Computed values

Crystal & Symmetry & System & Method & Remark & Result \\
\hline
gallium(III) nitride & - & oxygen–iron defect pair (O(N)–Fe(Ga)), charge +1, spin 5/2, about Cs symmetry, nucleus: Ga with 4 N at 1.94 to 1.96 Å, 3.17 Å from the atom with the most spin, mean of 2 alike & PBEsol on HSE06 geometries & - & nuclear quadrupole coupling constant (NQCC) of gallium-69 6.43 MHz; local spin population from Voronoi analysis 0.014 electrons \\
amorphous In-Ga-Zn oxide (In:Ga:Zn = 1:1:2) & - & Zn atom (bonded to 4 O; 1.97 Å from the defect) at an O vacancy (charge 0; the missing O was bonded to 1 In and 2 Zn; nearest metals Zn at 1.9 Å, Zn at 2.0 Å, Ga at 2.7 Å, In at 2.7 Å and Zn at 3.5 Å) & r²SCAN & such values missed their lab check; a learned potential made the glass & QCC C_Q for Zn-67 20.8 MHz; ηQ 0.87 \\
B adatom on free-standing monolayer 2H-MoTe2 & - & - & HSE06 & the same atoms are lower as another defect; not checked against measurements & binding energy of the free neutral atom to the sheet (positive if bound) 2.77 eV \\
layered hexagonal (held flat) AlN with Mg on 12.5% of the cation sites and Ge on 12.5% of the cation sites & - & stress-free, one quasi-random Al36Mg6Ge6N48 cell & r²SCAN+rVV10 & - & average QTAIM atomic charge of Al 2.52 e; average QTAIM atomic charge of Ge 2.14 e; average QTAIM atomic charge of Mg 1.71 e; average QTAIM atomic charge of N -2.37 e \\
uncovered (111) face of rhodium & - & surface Rh atom (bonded to 9 Rh, and to W of the adsorbate; 0.1 Å above the adsorbate-free surface's top heavy atom) beside reacted WOCl4 (split into Cl2OW (on Rh) and 2 × Cl (on Rh)), coverage 1.01 per nm² & PBEsol ΔSCF on r²SCAN+rVV10 geometries & its lab check passed, but had no case like this; other products may be lower & Rh 3d5/2 core-level binding energy (CLBE, Fermi-level reference, aligned to one measured peak) 307.38 eV; Rh 3d5/2 core-level shift with respect to the substrate line 0.16 eV \\
gas-phase silylation TS for WOF4 + SiH2Cl2 → WO(SiHCl2)F3 + HF & - & singlet path & ωB97X-V & - & unsigned imaginary frequency νi 1178 1/cm; W···H separation in the additional bonding contact between the reactants 1.99 Å; bond order (Mayer) of the additional W···H bonding interaction between the reactants 0.20; Hirshfeld partial charge summed over the first reactant's atoms -0.10 e \\
iridium monosilicide & No. 62 & substitutional sodium on the silicon site (Na(Si)), rich limits set by the pure elements or spontaneous vacancies, ignoring other compounds & r²SCAN & not checked against measurements; may not be converged with the cell's size & dissolution energy of Na from bulk Na (Ir-rich) 2.14 eV; dissolution energy of Na from bulk Na (Si-rich) 3.60 eV \\
diffusion of the pair of substitutional Sb and a vacancy on Si sites along the (011) twin boundary in MnP-type NiSi & - & - & RPBE & not checked against measurements & activation energy for migration along [100] 1.46 eV; activation energy for migration along [01-1] 1.46 eV; lowest activation energy for migration along the boundary minus that in the bulk 0.08 eV; migration barrier in the easiest direction minus the bulk's, plus the segregation energy -0.16 eV \\
reaction MoCp2Cl2* → Mo(cyclo[CCHCHCHCH])CpCl2* + H* on Mo(110) precovered with 9.1 CO per nm² & - & 1.75 nm² cell & optB88-vdW//rev-vdW-DF2 & the same calculation in rev-vdW-DF2 missed its lab check on clean surfaces' barriers; any barrier to entering the layer is left out & transition-state energy referenced to the vapor-phase reactant -0.93 eV \\
Sc–N bond cleavage in Sc(OH)F(H2O)-NHSc(OH)2(H2O) (a cluster model of ScN) by HCl in aqueous solution & - & 3 further explicit waters, etchant at 1 mol/L, its parts already together, a path on which the metal first binds the new group & PBE0-D3(BJ)/SMD//B3LYP-D4 & this method missed its lab check; the change with temperature is unreliable; the metal has fewer neighbors than in many solids, so may react far more easily than its film; the metal may hold too few waters; ωB97M-V's barriers on metals are below measured ones; forms with a further bridge, which can be much lower, were left out & common logarithm of the transition-state theory (TST) rate per bond per second with 1 molar pre-associated etchant at 80 °C 5.9 \\
ordered GeSe0.75S0.25 & No. 2 & substitutional phosphorus on the sulfur site (P(S)), an ordered alloy, in the growth that favours it most, with chemical potentials relative to the elements of -0.09 eV for P and -0.6 eV for S & r²SCAN+rVV10 with HSE06 band edges + a hydrogenic model with r²SCAN's band mass & not checked against measurements & energy of formation for net charge 0 with the electron chemical potential at the VBM 1.08 eV \\
Ti–O bond cleavage in Ti(OH)2F-OTi(OH)3 (a cluster model of TiO2) by HCl in aqueous solution & - & 3 further explicit waters, etchant at 1 mol/L, its parts already together, a path on which the metal first binds the new group & LC-ωPBE-D3(BJ)/SMD//B3LYP-D4 & this method missed its lab check; includes the metal's uptake of water; the metal may hold too few waters; forms with a further bridge, which can be much lower, were left out & relative Gibbs energy of the pre-reactive complex (25 °C, separated reactants as zero) -32.3 kJ mol⁻¹; Gibbs free energy of the first transition state (Ti-Cl bond formation) relative to the separated reactants at 25 °C 8.6 kJ mol⁻¹; relative Gibbs energy ΔG of the intermediate (bond uncleaved, incoming non-water group bound to the metal, 25 °C, separated reactants as zero) -28.0 kJ mol⁻¹; Gibbs energy of the Ti–O cleavage transition state (TS2) at 25 °C measured from the reactants at infinite separation -2.3 kJ mol⁻¹; product-complex free energy at 25 °C, referenced to the free reactants -13.6 kJ mol⁻¹ \\
intermediate of the gas-phase reaction Hf(CH3O)3Cp + cyclo[NHSiH2NHSiH2] → Hf(NHSiH2NHSiH2OCH3)(CH3O)2Cp & - & singlet, with both the old and the new bonds, off the path; second reactant: a molecular model of a silazane ring of two Si; surface modeled: silicon nitride & PBE0-D3(BJ)//ωB97X-D3(BJ) & not checked against measurements; a structure keeps a stray imaginary mode & enthalpy minus the summed enthalpies of the isolated reactants, all at 298 K -84.6 kJ mol⁻¹ \\
α-cristobalite SiO2(101) with a single-silanol surface concentration of 4.9 × 10¹⁴ cm⁻² & - & reaction O-La(C5H5)2* + H2O → O-La(C5H5)(OH)* + CpH (co-reactant's ligand exchange; following O-H* + LaCp3 → O-La(C5H5)2* + CpH; the grafted La is bonded to two O and two OH of the surface), 1.63 nm² cell & transition-state theory on r²SCAN+rVV10 & this method missed its lab check on barriers; a lower path may exist & common logarithm of the rate coefficient in s⁻¹ for reaction from the adsorbed state at T = 300 °C 5.8; common logarithm of the rate coefficient in s⁻¹ for reaction from the adsorbed state at T = 400 °C 7.0 \\
hydroxylated m-HfO2(-111) slab carrying 2.3 terminal OH and 2.3 bridging OH groups per square nanometre & - & reaction OH* + H2O2 → OOH* + H2O (surface group's replacement), 1.31 nm² cell & transition-state theory on r²SCAN+rVV10 & not checked against measurements; the barrier may be largely the molecule's release from another site; the products lie above the transition state; the reference surface relaxed to a lower form; the surface rearranged as it relaxed & common logarithm of the rate coefficient in s⁻¹ for reaction from the adsorbed state at T = 100 °C 8.7; common logarithm of the rate coefficient in s⁻¹ for reaction from the adsorbed state at T = 200 °C 9.6; common logarithm of the rate coefficient in s⁻¹ for reaction from the adsorbed state at T = 300 °C 10.1; common logarithm of the rate coefficient in s⁻¹ for reaction from the adsorbed state at T = 400 °C 10.5 \\
surface reaction CH3C(CH2)O_ads → CH3C(CH)O_ads + H_ads on single-crystal W(110) & - & - & harmonic transition-state theory on r²SCAN+rVV10//rev-vdW-DF2 & the same calculation in rev-vdW-DF2 missed its lab check on barriers & base-10 logarithm of the forward reaction rate constant in s⁻¹ at 200 °C 9.8; base-10 logarithm of the forward reaction rate constant in s⁻¹ at 300 °C 10.4; base-10 logarithm of the forward reaction rate constant in s⁻¹ at 400 °C 10.8; log10 of the reverse rate coefficient in s⁻¹ per surface site at 300 °C, for unit coverages of the reacting species 2.9 \\